Calculated properties

At the HSE03 level, SrRuRhP2(100) surface in #119 (slab thickness = 5.9 Å) shows an E_vac − E_F of 4.09 eV.

At the r2SCAN meta-GGA level, the (001) surface of Ag4Al7 in C2/m (13.1 Å film) shows an E_vac − E_F of 4.34 eV.

At the DFT-LDA level, YScRhPt(110) surface in #99 (slab thickness = 11.7 Å) shows an E_vac − E_F of 3.88 eV.

At the r2SCAN meta-GGA level, a (100) film of Y2HfGa2 (about 14 Å thick (on the ordered crystal's own axes), with Pb for the outermost Ga) shows an E_vac − E_F of 3.44 eV.

According to r2SCAN meta-GGA, the (110) surface of Nb5W3 in P4/mmm (9.1 Å film) has an E_vac − E_F of 4.58 eV.

According to optB88-vdW, YIrPtSi2(100) surface in #129 (slab thickness = 8.2 Å) has an E_vac − E_F of 4.64 eV.

According to DFT (PBEsol), IrAuSn4(101) surface in #123 (slab thickness = 7.5 Å) has an E_vac − E_F of 4.25 eV.

At the HSE06 hybrid DFT level, the (101) surface of Nb4CoAs in P4/mcc (3.9 Å film) shows an E_vac − E_F of 4.14 eV.

According to r2SCAN meta-GGA, the neutral V_Mg defect in a sheet of Mg2MnI6 (simulation box of 36 atoms) has an E_vac − E_F of 6.14 eV.

According to r²SCAN+SOC, Pt5Cu(110) surface in #12 (slab thickness = 10.7 Å) has an E_vac − E_F of 5.19 eV.

According to HSE06 hybrid DFT, Co3B(100) surface in #62 (slab thickness = 10.2 Å) has an E_vac − E_F of 4.15 eV.

At the DFT (PBEsol) level, TiAu9(010) surface in #12 (slab thickness = 6.0 Å) shows an E_vac − E_F of 5.05 eV.

At the HISS level, Nb2TiMoC4(100) surface in #119 (slab thickness = 6.6 Å) shows an E_vac − E_F of 3.64 eV.

According to r2SCAN meta-GGA, Pd8Au3(001) surface in #12 (slab thickness = 9.7 Å) has an E_vac − E_F of 4.89 eV.

According to HSEsol, the (110) surface of Hf3Mn2Pd in P4/mmm (9.0 Å film) (remark: doubtful: the cells may differ in a second way, such as a distortion that only some of them made, so their differences needn't come from the stated change) has an E_vac − E_F of 4.15 eV.

According to DFT (PBEsol), Mg2Pd3Sn2(11-20) surface in #160 (slab thickness = 11.2 Å) has an E_vac − E_F of 4.32 eV.

According to r2SCAN meta-GGA, the (11-20) surface of SrPdP in P-6m2 (10.2 Å film) has an E_vac − E_F of 3.51 eV.

At the AM05 level, the (100) surface of La2Zn2In in P4/mbm (10.8 Å film) shows an E_vac − E_F of 2.08 eV.

According to r²SCAN+SOC, SrCuGa2Al(100) surface in #119 (slab thickness = 4.2 Å) has an E_vac − E_F of 3.29 eV.

At the AM05 level, a (0001)-oriented film of Mn2Bi3 (t ≈ 9 Å, outermost Mn atoms replaced with Cr) shows an E_vac − E_F of 3.31 eV.

At the DFT-LDA level, Mg3Hf2(11-20) surface in #166 (slab thickness = 9.5 Å) shows an E_vac − E_F of 3.04 eV.

At the TM level, MgCoGa2(010) surface in #14 (slab thickness = 7.1 Å) shows an E_vac − E_F of 4.45 eV.

At the r2SCAN meta-GGA level, the (110) surface of BaAu2 in I41/amd (9.4 Å film) shows an E_vac − E_F of 2.67 eV.

According to MGGAC, ScRh2Si2(100) surface in #139 (slab thickness = 3.9 Å) has an E_vac − E_F of 4.73 eV.